Computed values

We ran HSE06 on r2SCAN geometries on an H atom (of a hydroxyl; nearest O at 0.972 and 2.20 Å; its O has Zn at 1.95 Å (which has 4 O), Zn at 2.11 Å (5 O), In at 2.35 Å (5 O)) at interstitial H (charge -1; as a hydroxyl; nearest metals Zn at 2.4 Å, Zn at 2.5 Å, In at 2.7 Å, In at 2.8 Å and Ga at 3.2 Å) in amorphous InGaZnO₄ cooled from the melt at 270 K/ps (remark: such values missed their lab check, which had only other elements; a learned potential made the glass; metals trap two of the electrons, and in HSE06 such forms are almost never as stable as charge +1) and found that its quadrupolar coupling C_Q(²H) is 0.282 MHz and its η (EFG) is 0.01.

We ran DFT (PBEsol) on wurtzite ZnO with Mg on 50% of the cation sites ((0001) film at -1% biaxial strain, one quasi-random Zn24Mg24O48 cell, single domain) (remark: not checked against measurements) and found that its elastic tensor component C11 is 199 GPa, its elastic tensor component C12 is 116 GPa, its elastic tensor component C13 is 101 GPa, its elastic tensor component C33 is 197 GPa and its elastic tensor component C44 is 40 GPa.